DFT results

According to r²SCAN+rVV10, an O atom (in C4H13AlNO; bonded to H and Al; accepting an H bond from O) of the adsorbed product of the step O-AlH2(NEtMe2)* + H2O → O-AlH(OH)(NEtMe2)* + H2 (earlier: AlH3(NEtMe2) binds at O-H and loses H as H2) on hydroxylated α-Al2O3(0001), with 15.3 bridging OH per nm² (coverage 0.73 per nm²) (remark: the product may have lower forms) has an oxygen–hydrogen bond length of 0.96 Å, an oxygen–aluminum bond length of 1.85 Å, a H···A hydrogen-bond length (accepted from O) of 1.88 Å and a z coordinate relative to the highest non-hydrogen atom of the slab without adsorbate of 2.2 Å. According to ωB97M-V/SMD//B3LYP-D4, the second transition state in the aqueous cleavage of the Si-O bond of Si(OH)3-OCH3 (a cluster model of deposited SiO2) by H3PO4 (3 further explicit waters, etchant at 1 mol/L, associative path; at this point: H transfer) has a WBI of the Si–O bond to the leaving group of 0.57, an IAO net charge q(Si) of the central atom of 1.87 e and a net atomic charge of the leaving O from IAO population analysis of -0.65 e. According to HSE06 hybrid DFT, B on C's site next to Be on Si's site in 4H-SiC (space group P63mc) (in its lowest form at each charge) (remark: the pair may not be bound; not checked against measurements) has a CTL (-2/-3) referenced to the valence band edge, cell volume changed hydrostatically by -1.5% of 3.074 eV, a CTL (-2/-3) referenced to the valence band edge, cell volume changed hydrostatically by +1.5% of 3.044 eV, a defect level E(-2/-3) − E<sub>v</sub>, (001) biaxial strain of +2% of 2.891 eV, a Fermi level above E<sub>V</sub> at which the stable charge state changes between -2 and -3, for the lowest-energy defect orientation at -1% strain under uniaxial stress along [100] of 3.026 eV and a Fermi level above E<sub>V</sub> at which the stable charge state changes between -2 and -3, for the lowest-energy defect orientation at +1% strain under uniaxial stress along [100] of 3.032 eV. At the r2SCAN meta-GGA level, a free-standing 1.08 nm diameter [100] nanowire of ScAl (space group Pm-3m) (16 atoms per repeat, as Al8Sc8) (remark: magnetic here, unlike the bulk, perhaps spuriously) shows a mean change in bond length after relaxation, relative to the as-cut structure of -0.3 % and a greatest width of the nanowire between atomic centres of 9.8 Å.